First-principles data

With r2SCAN meta-GGA, we obtain for W3Ta (R-3m) an average volume per atom of 16.3 A^3/atom.